Ba₂Zr₃VF₂₀ (P1) was studied in r²SCAN (remark: the magnetic order is undecided), where its site magnetic moment (max.) equals 0.77 μ_B, its saturation magnetization equals 0.03 T and its E(lowest non-FM order) − E(FM) equals 0.0 meV per magnetic atom.
Within r²SCAN, Ca₈Pd₈Zn₈H (Cm) (no spin) is found to have a ρ_calc of 5.85 g cm⁻³, an energy of cohesion of 3.16 eV per atom and a DOS at the Fermi level of 0.37 per eV per atom.